NbTa₂C₃ (No. 71) / DFT (r2SCAN) / DOS(E_F): 0.31 per eV per atom
LaZn3As3 (Ama2) / DFT (r2SCAN) / E above hull: 9 meV/atom / cohesive energy (E_coh): 3.14 eV per atom / ρ: 5.94 g cm⁻³
ReTl₂Br₂Cl₄ (No. 139) / r²SCAN+rVV10 / electron effective mass: 2.00 m_e
AuYb (No. 62) / DFT (r2SCAN) / DOS(E_F): 0.79 per eV per atom
NbAmYb₂O₆ (No. 7) / DFT (r2SCAN) / avg. Bader vol. (Yb): 13.2 Å^3 / avg. Bader vol. (Am): 18.9 Å^3 / avg. Bader vol. (Nb): 9.2 Å^3 / avg. Bader vol. (O): 13.2 Å^3
RuNi₂Y₃ (No. 123) / DFT (r2SCAN) / magnitude of the Ru quadrupole coupling constant: 41.2 MHz / highest ν_NQR(Ru): 12.3 MHz
VBe₃KF₉ (No. 188) / r²SCAN+U / minimum beryllium–fluorine bond distance d_min: 1.53 Å / minimum vanadium–fluorine bond distance d_min: 2.08 Å / minimum potassium–fluorine bond distance d_min: 2.72 Å
CuAlF6 (R-3) / DFT (r2SCAN) / electron effective mass: 13.00 m_e
RhScPm₂O₆ (No. 14) / r²SCAN shifted to the HSE06 gap (remark: 4f levels left out) / lowest photon energy with direct absorption coefficient α_dir ≥ 1 μm⁻¹: 3.83 eV / calculated E_onset − E_g: 0.21 eV / lowest photon energy with direct absorption coefficient α_dir ≥ 10 μm⁻¹: 4.34 eV / absorption coefficient at 589 nm from direct transitions: 0.00 per μm / photovoltaic efficiency limit of a 0.5 μm film from direct optical transitions: 0.2 %
Au₂Ag₅Pd₅ (No. 12) / DFT (r2SCAN) / formation energy per atom: -0.10 eV per atom
GaZn₃Cu₄Ca₂ (No. 115) / DFT (r2SCAN) / DOS(E_F): 0.42 per eV per atom
Bi₂O₂S (No. 58) / DFT (r2SCAN) / electron effective mass: 0.23 m_e
Rh5Cu5B2 (F-43m) / DFT (r2SCAN) / Rh 4d electron count per atom (filled states): 8.3 / rhodium 4d band centre (filled states only, Fermi level at zero): -2.88 eV / Cu 3d electron count per atom (filled states): 9.8 / copper 3d band centre (filled states only, Fermi level at zero): -2.67 eV / B 2p electron count per atom (filled states): 2.4 / boron 2p band centre (filled states only, Fermi level at zero): -4.83 eV
IrPd₃Se₈ (No. 166) / r²SCAN+rVV10 / reflectance at 450 nm: 43 % / reflectance at 550 nm: 48 % / reflectance at 633 nm: 50 % / reflectance at 650 nm: 50 %
Cu₃OF₅ (No. 2) / DFT (r2SCAN) / μ_O: 0.38 μ_B
Ni₃Hf₇ (No. 186) / DFT (r2SCAN) / avg. Bader vol. (Hf): 17.8 Å^3 / avg. Bader vol. (Ni): 21.4 Å^3
In₂Ni₄Mg₃ (No. 164) / DFT (r2SCAN) / width of the hyperbolic region: 0.00 eV / absorptive part ε_2 of the interband dielectric function averaged from 800 to 2500 nm: 16
V₂BaP₂ (No. 139) / DFT (r2SCAN) / wavelength of the dip in reflectivity: 530 nm / dip reflectance: 33 %
PdCuCs₂Cl₆ (No. 139) / hybrid DFT (HSE06) / calculated band gap E_g: 0.00 eV
CuY₂BaO₅ (No. 62) / r²SCAN+U / calculated minimum vertical gap between the valence and conduction bands: 2.17 eV
Bi₂Ra₃O₆ (No. 139) / DFT (r2SCAN) / minimum bismuth–oxygen bond distance d_min: 2.09 Å / minimum radium–oxygen bond distance d_min: 2.65 Å
VMgSi₂O₆ (No. 15) / r²SCAN+U / mean Bader charge on magnesium atoms: 1.77 e / mean Bader charge on vanadium atoms: 1.53 e / mean Bader charge on silicon atoms: 3.32 e / mean Bader charge on oxygen atoms: -1.66 e
C₆H₈BKN₄ (No. 36) / r²SCAN+rVV10 shifted to the HSE06 gap / refractive index for 589 nm light polarised parallel to the a-axis: 1.71 / refractive index along the b axis at 589 nm: 1.72 / refractive index along the c axis at 589 nm: 1.68
CaCuSn2 (Cmcm) / DFT (r2SCAN) / optical absorption per unit volume of a small spherical particle in water between 400 and 700 nm: 15 μm²/μm³ / optical absorption per unit volume of a small spherical particle in water between 700 and 1350 nm: 6.4 μm²/μm³
AuPd₂Ba₂ (No. 12) / DFT (r2SCAN) / optical absorption per unit volume of a small spherical particle in water between 400 and 700 nm: 19 μm²/μm³ / optical absorption per unit volume of a small spherical particle in water between 700 and 1350 nm: 8.1 μm²/μm³
NiCoW₂P₄ (No. 164) / DFT (r2SCAN) / mean atomic volume: 13.2 Å³ per atom
NiNSe (No. 14) / hybrid DFT (HSE06) / calculated band gap E_g: 0.00 eV
Y2AuSe (Cmcm) / DFT (r2SCAN) / imaginary part of the interband dielectric function at 0.5 eV: 52 / imaginary part of the interband dielectric function at 0.75 eV: 32 / imaginary part of the interband dielectric function at 1 eV: 22 / imaginary part of the interband dielectric function at 1.25 eV: 16 / imaginary part of the interband dielectric function at 1.5 eV: 13 / imaginary part of the interband dielectric function at 2 eV: 8.6
BiAl₂Sr₆ (No. 71) / DFT (r2SCAN) / mean atomic volume: 39.7 Å³ per atom
Hf₂Al₂Ca₂O₉ (No. 60) / r²SCAN shifted to the HSE06 gap / refractive index for 589 nm light polarised parallel to the a-axis: 1.84 / refractive index along the b axis at 589 nm: 1.86 / refractive index along the c axis at 589 nm: 1.82
Zn₅Rh₂ (No. 55) / DFT (r2SCAN) / plasma frequency ω_p: 4.62 eV / rms band velocity at the Fermi level: 5.89 ×10⁵ m/s / ρ_0 × λ: 16.2 ×10⁻¹⁶ Ω m² / plasma frequency along the direction where it is lowest: 2.84 eV / plasma frequency along the direction where it is highest: 6.80 eV / ρλ product along the best axis: 8.36 ×10⁻¹⁶ Ω m²
Cu₄Hf₃Si₂ (No. 189) / DFT (r2SCAN) / optical absorption per unit volume of a small spherical particle in water between 400 and 700 nm: 12 μm²/μm³ / optical absorption per unit volume of a small spherical particle in water between 700 and 1350 nm: 4.7 μm²/μm³